Computed values

C6H7O2P in Pna21
functional: r²SCAN+rVV10
elastic constant (C11): 15.0 GPa
elastic constant (C12): 11.7 GPa
elastic constant (C13): 9.3 GPa
elastic constant (C22): 16.7 GPa
elastic constant (C23): 2.8 GPa
elastic constant (C33): 30.9 GPa